We ran DFT-r2SCAN on a neutral As vacancy (site 3 of 4) in In2PAs [P3m1] (48-atom cell, from the pure elements) (remark: doubtful) and found that its energy of formation is 2.88 eV.
When the (10-11) surface of Ta6Mo [R-3] (8.2 Å film) is calculated with r2SCAN+rVV10, the density of states N(E) averaged over approximately E_F ± 0.2 eV is 1.070 states/eV per atom.
When intermetallic Pd3Al [Pm-3m] is calculated with DFT-r2SCAN, the bulk modulus B_0 is 183 GPa.
We ran DFT-PBEsol on AgRb2Br3Cl [Amm2] and found that its density of states N(E) averaged over approximately E_F ± 0.4 eV is 0.325 states/eV per atom.